Calculated properties

r2SCAN predicts that W<sub>i</sub> migration in HfB<sub>2</sub> in P6/mmm (remark: not checked against measurements; a lower path may be missing) has a migration barrier (within the (001) plane) of 2.42 eV, a upper bound on the migration barrier (in all three dimensions) of 2.76 eV and a migration barrier as a true interstitial, never resting on a host atom's site of 2.05 eV.